{"formula": "trigonal lithium calcium orthosilicate", "sg": "P-3m1", "xc": "PBE+D3(BJ)", "ρ_calc [g cm⁻³]": 2.823, "avg. NN distance rNN [Å]": 1.929, "lattice constant a [Å]": 2.952, "c lattice constant [Å]": 11.38, "avg. NN distance at the Si site (6 neighbors) [Å]": 1.906}
{"formula": "wurtzite Si0.5Ge0.5", "xc": "DFT-PBE", "ρ_calc [g cm⁻³]": 3.820, "avg. NN distance rNN [Å]": 2.418, "lattice constant a [Å]": 3.942, "c lattice constant [Å]": 6.508, "avg. NN distance at the Ge site (4 neighbors) [Å]": 2.423}
{"formula": "rhombohedral Cd5ZnS6", "sg": "R3", "xc": "DFT-PBEsol", "ρ_calc [g cm⁻³]": 4.771, "avg. NN distance rNN [Å]": 2.439, "lattice constant a [Å]": 7.048, "c lattice constant [Å]": 19.90, "avg. NN distance at the S site (4 neighbors) [Å]": 2.493}
{"formula": "orthorhombic Ta2V3CN4", "sg": "Amm2", "xc": "DFT-PBEsol", "ρ_calc [g cm⁻³]": 10.26, "avg. NN distance rNN [Å]": 2.112, "lattice constant a [Å]": 2.734, "length of lattice vector b [Å]": 2.833, "c lattice constant [Å]": 24.36, "avg. NN distance at the V site (6 neighbors) [Å]": 2.101}
{"formula": "BaSrZrNbO6", "sg": "P4mm", "xc": "DFT-PBE", "ρ_calc [g cm⁻³]": 5.863, "avg. NN distance rNN [Å]": 2.225, "lattice constant a [Å]": 4.149, "c lattice constant [Å]": 8.312, "avg. NN distance at the Sr site (12 neighbors) [Å]": 2.907}
{"formula": "trigonal Sb3Al3PAs5", "sg": "P3m1", "xc": "DFT-PBE", "ρ_calc [g cm⁻³]": 4.083, "avg. NN distance rNN [Å]": 2.537, "lattice constant a [Å]": 4.004, "c lattice constant [Å]": 24.95, "avg. NN distance at the Sb site (4 neighbors) [Å]": 2.930}
{"formula": "GaInP2", "sg": "P3m1", "xc": "DFT (LDA)", "ρ_calc [g cm⁻³]": 4.627, "avg. NN distance rNN [Å]": 2.399, "lattice constant a [Å]": 3.950, "c lattice constant [Å]": 13.09, "avg. NN distance at the In site (4 neighbors) [Å]": 2.482}
{"formula": "GaSbTe3", "sg": "R3m", "xc": "PBE+D3(BJ)", "ρ_calc [g cm⁻³]": 6.672, "avg. NN distance rNN [Å]": 2.901, "lattice constant a [Å]": 4.125, "c lattice constant [Å]": 29.10, "avg. NN distance at the Ga site (6 neighbors) [Å]": 2.884}
{"formula": "β-trimagnesium diarsenide", "xc": "DFT-PBEsol", "ρ_calc [g cm⁻³]": 3.521, "avg. NN distance rNN [Å]": 2.665, "lattice constant a [Å]": 4.259, "c lattice constant [Å]": 6.686, "avg. NN distance at the As site (7 neighbors) [Å]": 2.753, "experiment": "a = 4.26, c = 6.738 Å (hexagonal high-temperature modification); Mg3As2 (cubic, Ia-3): density 3.148 g/cm³ (298 K)"}
{"formula": "tetragonal Mg2Cu3O5", "sg": "I-4m2", "case": "under 12 GPa", "xc": "DFT-PBE", "ρ_calc [g cm⁻³]": 5.322, "avg. NN distance rNN [Å]": 1.931, "avg. NN distance at the Cu site (4 neighbors) [Å]": 1.930}
{"formula": "Cu3Bi2", "sg": "P-3m1", "xc": "DFT-PBE", "ρ_calc [g cm⁻³]": 9.170, "avg. NN distance rNN [Å]": 2.585, "lattice constant a [Å]": 4.079, "c lattice constant [Å]": 7.648, "mean first-shell distance at the Cu site [Å]": 2.726}
{"formula": "Al", "sg": "Im-3m", "xc": "DFT-PBE", "ρ_calc [g cm⁻³]": 2.650, "avg. NN distance rNN [Å]": 2.801, "lattice constant a [Å]": 3.234, "closest interatomic contact involving aluminum [Å]": 2.801, "experiment": "Al (fcc, Fm-3m): density 2.7 g/cm³"}
{"formula": "orthorhombic ordered CaMg0.5Zn0.5NI", "sg": "Cmm2", "xc": "DFT-PBEsol", "ρ_calc [g cm⁻³]": 3.873, "avg. NN distance rNN [Å]": 2.272, "lattice constant a [Å]": 7.334, "length of lattice vector b [Å]": 8.019, "c lattice constant [Å]": 6.585, "avg. NN distance at the Zn site (2 neighbors) [Å]": 1.900}
{"formula": "Li2Be2GeS", "sg": "P4mm", "xc": "DFT-PBE", "ρ_calc [g cm⁻³]": 2.714, "avg. NN distance rNN [Å]": 2.391, "lattice constant a [Å]": 3.705, "c lattice constant [Å]": 6.087, "avg. NN distance at the Ge site (4 neighbors) [Å]": 2.255}
{"formula": "hcp Re", "sg": "P63/mmc", "xc": "DFT-PBEsol", "ρ_calc [g cm⁻³]": 21.25, "avg. NN distance rNN [Å]": 2.731, "lattice constant a [Å]": 2.750, "c lattice constant [Å]": 4.443, "avg. NN distance at the Re site (12 neighbors) [Å]": 2.740, "experiment": "density 21.02 g/cm³ (given as specific gravity), a = 2.76, c = 4.45 Å (hcp (A3), 298 K)"}
{"formula": "orthorhombic Na2In2O3Se", "sg": "Imm2", "xc": "DFT-PBE", "ρ_calc [g cm⁻³]": 4.884, "avg. NN distance rNN [Å]": 2.261, "lattice constant a [Å]": 4.430, "length of lattice vector b [Å]": 4.508, "c lattice constant [Å]": 13.71, "mean first-shell distance at the In site [Å]": 2.234}
{"formula": "NbTaMo2", "sg": "P4/mmm", "xc": "DFT-PBEsol", "ρ_calc [g cm⁻³]": 11.86, "avg. NN distance rNN [Å]": 2.766, "lattice constant a [Å]": 3.196, "c lattice constant [Å]": 6.385, "avg. NN distance at the Nb site (8 neighbors) [Å]": 2.764}
{"formula": "trigonal NbCo2", "sg": "P-3m1", "xc": "DFT-PBEsol", "ρ_calc [g cm⁻³]": 9.018, "avg. NN distance rNN [Å]": 2.484, "lattice constant a [Å]": 2.643, "c lattice constant [Å]": 6.413, "avg. NN distance at the Nb site (12 neighbors) [Å]": 2.693}
{"formula": "rhombohedral TlYS2", "sg": "R-3m", "xc": "DFT-r2SCAN", "ρ_calc [g cm⁻³]": 5.660, "avg. NN distance rNN [Å]": 2.877, "lattice constant a [Å]": 4.018, "c lattice constant [Å]": 22.50, "avg. NN distance at the Y site (6 neighbors) [Å]": 2.756, "experiment": "a = 4.04, c = 22.47 Å (alpha-NaFeO2 type)"}
{"formula": "orthorhombic ordered Ta0.5Nb0.5Sb", "sg": "Imm2", "xc": "DFT-PBEsol", "ρ_calc [g cm⁻³]": 10.38, "avg. NN distance rNN [Å]": 2.772, "lattice constant a [Å]": 3.686, "length of lattice vector b [Å]": 3.712, "c lattice constant [Å]": 12.10, "avg. NN distance at the Sb site (6 neighbors) [Å]": 2.781}
{"formula": "tetragonal Ge2HfSnO6", "sg": "P4/mmm", "xc": "DFT-PBE", "ρ_calc [g cm⁻³]": 6.574, "avg. NN distance rNN [Å]": 2.197, "lattice constant a [Å]": 4.095, "c lattice constant [Å]": 8.111, "avg. NN distance at the Ge site (12 neighbors) [Å]": 2.886}
{"formula": "AgBiO2", "sg": "R-3m", "xc": "DFT-PBE", "ρ_calc [g cm⁻³]": 7.643, "avg. NN distance rNN [Å]": 2.158, "lattice constant a [Å]": 3.696, "c lattice constant [Å]": 19.22, "avg. NN distance at the Bi site (6 neighbors) [Å]": 2.415}
{"formula": "InLiSe", "sg": "P4/mmm", "xc": "DFT-PBE", "ρ_calc [g cm⁻³]": 4.284, "avg. NN distance rNN [Å]": 2.690, "lattice constant a [Å]": 3.748, "c lattice constant [Å]": 5.538, "avg. NN distance at the Se site (6 neighbors) [Å]": 2.690}
{"formula": "hexagonal TiNb5N6", "sg": "P-6m2", "xc": "DFT-PBEsol", "ρ_calc [g cm⁻³]": 8.085, "avg. NN distance rNN [Å]": 2.171, "lattice constant a [Å]": 2.947, "c lattice constant [Å]": 16.28, "avg. NN distance at the Ti site (6 neighbors) [Å]": 2.145}
{"formula": "NbMoCo4", "sg": "F-43m", "case": "-2.4% biaxial strain in the (001) plane", "xc": "DFT-PBEsol", "ρ_calc [g cm⁻³]": 10.13, "avg. NN distance rNN [Å]": 2.401, "shortest center-to-vertex distance in the Nb coordination polyhedron [Å]": 2.678, "longest Nb bond length in the first coordination shell [Å]": 2.829, "strain component in the direction normal to (001) [%]": 2.531}
{"formula": "NaLaVO4", "sg": "I4mm", "case": "spins alternating (101) planes", "xc": "DFT-PBE", "ρ_calc [g cm⁻³]": 5.168, "avg. NN distance rNN [Å]": 2.049}
{"formula": "CaCdNi4O8", "sg": "F-43m", "xc": "DFT (LDA)", "ρ_calc [g cm⁻³]": 5.796, "avg. NN distance rNN [Å]": 1.958, "lattice constant a [Å]": 8.389, "avg. NN distance at the Ca site (4 neighbors) [Å]": 2.131}
{"formula": "orthorhombic ordered SnS0.5Se0.5", "sg": "Pmm2", "xc": "DFT-PBE", "ρ_calc [g cm⁻³]": 5.402, "avg. NN distance rNN [Å]": 2.848, "lattice constant a [Å]": 4.186, "length of lattice vector b [Å]": 5.962, "c lattice constant [Å]": 4.292, "avg. NN distance at the Sn site (6 neighbors) [Å]": 2.998}
{"formula": "cubic perovskite lead metastannate", "sg": "Pm-3m", "case": "under uniaxial strain of -2% in the [001] direction", "xc": "DFT-PBEsol", "ρ_calc [g cm⁻³]": 9.263, "avg. NN distance rNN [Å]": 2.190, "shortest center-to-vertex distance in the Sn coordination polyhedron [Å]": 1.997, "longest Sn bond length in the first coordination shell [Å]": 2.048, "mean transverse strain ε_trans [%]": 0.527, "experiment": "unstrained PbSnO3 (phase not stated): density 8.1 g/cm³"}
{"formula": "orthorhombic Ca3SiS", "sg": "Imma", "xc": "DFT-r2SCAN", "ρ_calc [g cm⁻³]": 2.113, "avg. NN distance rNN [Å]": 2.773, "lattice constant a [Å]": 7.269, "length of lattice vector b [Å]": 10.74, "c lattice constant [Å]": 7.261, "avg. NN distance at the S site (6 neighbors) [Å]": 2.747}
{"formula": "tetragonal hafnium germanate", "sg": "I-4m2", "xc": "DFT (LDA)", "ρ_calc [g cm⁻³]": 7.283, "avg. NN distance rNN [Å]": 1.913, "lattice constant a [Å]": 3.778, "c lattice constant [Å]": 10.07, "avg. NN distance at the Ge site (6 neighbors) [Å]": 1.911}
{"formula": "orthorhombic yttrium oxytungstate", "sg": "Cmce", "xc": "DFT-r2SCAN", "ρ_calc [g cm⁻³]": 6.509, "avg. NN distance rNN [Å]": 2.025, "lattice constant a [Å]": 5.391, "length of lattice vector b [Å]": 16.19, "c lattice constant [Å]": 5.350, "avg. NN distance at the Y site (5 neighbors) [Å]": 2.224, "experiment": "Y2WO6 (P21/m): density 6630 kg/m³"}